DFT results

crystal  case  theory  remark  electric quadrupole coupling constant C_Q of the O-17 nucleus [MHz]
low-density amorphous structure of InGaZnO4 at 4.75 grams per cubic centimetre  O atom (bonded to 1 In and 2 Zn; 2.59 Å from the defect) at interstitial H (charge +1; as a hydroxyl; nearest metals Zn at 2.4 Å, In at 2.5 Å, Zn at 2.6 Å, Ga at 3.3 Å and Ga at 3.7 Å)  HSE06 on r2SCAN geometries  such values missed their lab check; a learned potential made the glass  4.94